Computed values

Crystal	System	Functional	Remark	Atoms-in-molecules (AIM) charge on Cl in the ground state [e]	Final-state Bader charge of Cl, including the core-hole charge [e]	Adsorbate's uptake of Bader electrons in response to core ionisation (overstates the charge transfer)	Spread of initial-state Cl 2p3/2 binding-energy shifts over like sites (maximum minus minimum) [eV]
bare monoclinic HfO2(-111)	Cl atom (in CH3Cl2Si; bonded to Si, and to Hf of the surface; one of 2 alike) of reacted SiMeCl3 (split into CH3Cl2Si (on Hf and O) and Cl (on Hf)), coverage 0.76 per nm²	r²SCAN on r²SCAN+rVV10 geometries	other products may be lower	-0.74	0.00	0.17	0.06